Ba1 O2 S1 V1 [Pmm2], FM state; PBE+U; theoretical band gap: 0.0 eV